DFT results

Task: estimate the r2SCAN result for NaBa2Y2Os6Si6 (space group I4/mmm, No. 139).
Answer: area-weighted mean surface energy from the Wulff construction 0.57 J/m2, fraction of the Wulff shape covered by the predominant {hkl} family 76 %, flatness of the Wulff construction 6.35, particle elongation (Gibbs–Wulff construction) 1, degree of sphericity of the equilibrium crystal habit 0.56 and 5 nm particle formation energy -0.466 eV per atom